compound, case, functional, remark, result
amorphous InGaZnO_x (In/Ga/Zn molar ratio 5/1/6), "In atom (with a share of the trapped electrons; neighbours O at 2.07, 2.11 and 2.14 Å; H at 2.40 Å; nearest metal In at 2.79 Å; 2.09 Å from the defect) at an O vacancy holding one H (charge -1; as H on metal; the missing O was bonded to 2 In and 2 Zn; nearest metals Zn at 2.0 Å, Zn at 2.1 Å, In at 2.1 Å, In at 2.3 Å and In at 3.7 Å)", r²SCAN, "such values missed their lab check, which had only other elements; a learned potential made the glass; metals trap two of the electrons, and in HSE06 such forms are almost never as stable as charge +1; includes a lasting rearrangement of the glass", ¹¹⁵In quadrupolar coupling constant C_Q -275 MHz; asymmetry parameter η of the electric field gradient tensor 0.20
amorphous InGaZnO_x (In/Ga/Zn molar ratio 2/1/1), "In atom (bonded to 5 O; 3.63 Å from the defect) at interstitial H (charge -1; as a hydroxyl; nearest metals Zn at 2.5 Å, Zn at 2.6 Å, Ga at 2.7 Å, In at 2.8 Å and Ga at 3.0 Å)", HSE06 on r2SCAN geometries, "such values missed their lab check, which had only other elements; a learned potential made the glass; the structure isn't a minimum in HSE06; metals trap two of the electrons, and in HSE06 such forms are almost never as stable as charge +1; includes a lasting rearrangement of the glass; the sign means little, as η is near 1", ¹¹⁵In quadrupolar coupling constant C_Q 179 MHz
amorphous InGaZnO_x (In/Ga/Zn molar ratio 4/2/3), "In atom (bonded to 5 O at 2.09 to 2.19 Å), quenched, defect-free, sample ID 3", LAK on r2SCAN geometries, "such values missed their lab check, which had only other elements; a learned potential made the glass", ¹¹⁵In quadrupolar coupling constant C_Q 124 MHz
amorphous InGaZnO_x (In/Ga/Zn molar ratio 3/1/2), "In atom (bonded to 5 O; to 4 O without the defect; 3.44 Å from the defect) at interstitial H (charge +1; as a hydroxyl; nearest metals In at 2.5 Å, Zn at 2.5 Å, Zn at 2.5 Å, Ga at 2.7 Å and Ga at 3.0 Å)", HSE06 on r2SCAN geometries, "such values missed their lab check, which had only other elements; a learned potential made the glass", ¹¹⁵In quadrupolar coupling constant C_Q 175 MHz
amorphous InGaZnO4 of low density (5.53 g/cm³), "In atom (bonded to 5 O; 3.59 Å from the defect) at an O vacancy holding two H (charge 0; as two H on metals; the missing O was bonded to 2 In and 1 Zn; nearest metals In at 2.0 Å, Zn at 2.1 Å, In at 2.1 Å, Zn at 3.6 Å and Zn at 3.6 Å)", r²SCAN, "such values missed their lab check, which had only other elements; a learned potential made the glass; the sign means little, as η is near 1", ¹¹⁵In quadrupolar coupling constant C_Q -49 MHz; asymmetry parameter η of the electric field gradient tensor 0.92
a-InGaO (In:Ga = 1:1), "In atom (with a share of the trapped electrons; neighbours O at 2.14, 2.20, 2.31, 2.52 and 2.54 Å; nearest metal In at 3.04 Å; 2.67 Å from the defect) at interstitial H (charge -1; as a hydroxyl; nearest metals In at 2.4 Å, Ga at 2.5 Å, In at 2.5 Å, In at 2.7 Å and Ga at 3.0 Å)", HSE06 on r2SCAN geometries, "such values missed their lab check, which had only other elements; a learned potential made the glass; metals trap two of the electrons, and in HSE06 such forms are almost never as stable as charge +1; includes a lasting rearrangement of the glass; the sign means little, as η is near 1", ¹¹⁵In quadrupolar coupling constant C_Q -307 MHz; asymmetry parameter η of the electric field gradient tensor 1
amorphous In-Ga oxide (In:Ga = 3:1), "In atom (neighbours O at 2.12, 2.12, 2.13 and 2.18 Å; H at 1.80 Å; nearest metal Ga at 3.12 Å; 1.8 Å from the defect) at interstitial H (charge -1; as H on metal; nearest metals In at 1.8 Å, In at 2.0 Å, Ga at 2.8 Å, In at 3.0 Å and Ga at 3.1 Å)", HSE06 on r2SCAN geometries, "such values missed their lab check, which had only other elements; a learned potential made the glass; usually not the lowest form at this charge", ¹¹⁵In quadrupolar coupling constant C_Q 257 MHz; asymmetry parameter η of the electric field gradient tensor 0.81
amorphous InGaZnO_x (In/Ga/Zn molar ratio 2/1/3), "In atom (bonded to 6 O; 3.05 Å from the defect) at interstitial H (charge +1; as a hydroxyl; nearest metals Ga at 2.4 Å, In at 2.6 Å, In at 2.7 Å, In at 2.8 Å and In at 3.1 Å)", HSE06 on r2SCAN geometries, "such values missed their lab check, which had only other elements; a learned potential made the glass", ¹¹⁵In quadrupolar coupling constant C_Q 229 MHz
amorphous In2O3, "In atom (bonded to 6 O at 2.09 to 2.52 Å), defect-free, quenched sample 2", HSE06 on r2SCAN geometries, "such values missed their lab check, which had only other elements; a learned potential made the glass", ¹¹⁵In quadrupolar coupling constant C_Q 339 MHz
amorphous In-Ga-Zn oxide (In:Ga:Zn = 1:4:1), "In atom (bonded to 5 O at 2.03 to 2.26 Å), defect-free, quenched sample 1", LAK on r2SCAN geometries, "such values missed their lab check, which had only other elements; a learned potential made the glass; the sign means little, as η is near 1", ¹¹⁵In quadrupolar coupling constant C_Q -238 MHz
amorphous InGaZnO_x (In/Ga/Zn molar ratio 2/3/1), "In atom (bonded to 5 O and 1 H; to 5 O without the defect; 2.06 Å from the defect) at interstitial H (charge -1; as H on metal; nearest metals In at 1.8 Å, In at 2.1 Å, Ga at 2.9 Å, In at 3.0 Å and Ga at 3.4 Å)", r²SCAN, "such values missed their lab check, which had only other elements; a learned potential made the glass; usually not the lowest form at this charge", ¹¹⁵In quadrupolar coupling constant C_Q -239 MHz; asymmetry parameter η of the electric field gradient tensor 0.56
amorphous In-Ga-Zn oxide (In:Ga:Zn = 2:1:2), "In atom (bonded to 5 O; to 6 O without the defect; 2.45 Å from the defect) at an O vacancy (charge 0; the missing O was bonded to 2 In and 2 Zn; nearest metals Zn at 1.8 Å, In at 1.9 Å, Zn at 2.2 Å, In at 2.5 Å and In at 2.9 Å)", LAK on r2SCAN geometries, "such values missed their lab check, which had only other elements; a learned potential made the glass; it may ionize in a larger cell", ¹¹⁵In quadrupolar coupling constant C_Q 267 MHz
amorphous InGaZnO_x (In/Ga/Zn molar ratio 5/1/3), "In atom (bonded to 5 O; 2.57 Å from the defect) at interstitial H (charge +1; as a hydroxyl; nearest metals Zn at 2.3 Å, In at 2.6 Å, In at 2.7 Å, In at 2.8 Å and In at 2.9 Å)", HSE06 on r2SCAN geometries, "such values missed their lab check, which had only other elements; a learned potential made the glass", ¹¹⁵In quadrupolar coupling constant C_Q -86 MHz
amorphous In-Ga-Zn oxide (In:Ga:Zn = 3:1:1), "In atom (bonded to 6 O at 2.09 to 2.36 Å), defect-free, quenched sample 4", r²SCAN, "such values missed their lab check, which had only other elements; a learned potential made the glass", ¹¹⁵In quadrupolar coupling constant C_Q -258 MHz; asymmetry parameter η of the electric field gradient tensor 0.81
a-InZnO (In:Zn = 1:1), "In atom (bonded to 5 O; to 6 O without the defect; 3.31 Å from the defect) at interstitial H (charge +1; as a hydroxyl; nearest metals In at 2.6 Å, Zn at 2.6 Å, In at 2.7 Å, In at 2.9 Å and In at 3.0 Å)", HSE06 on r2SCAN geometries, "such values missed their lab check, which had only other elements; a learned potential made the glass; includes a lasting rearrangement of the glass", ¹¹⁵In quadrupolar coupling constant C_Q -161 MHz
amorphous InGaZnO_x (In/Ga/Zn molar ratio 2/2/1), "In atom (bonded to 5 O; 3.23 Å from the defect) at interstitial H (charge -1; as a hydroxyl; nearest metals In at 2.6 Å, In at 2.6 Å, In at 2.8 Å, Zn at 3.1 Å and In at 3.2 Å)", HSE06 on r2SCAN geometries, "such values missed their lab check, which had only other elements; a learned potential made the glass; metals trap two of the electrons, and in HSE06 such forms are almost never as stable as charge +1; includes a lasting rearrangement of the glass", ¹¹⁵In quadrupolar coupling constant C_Q -221 MHz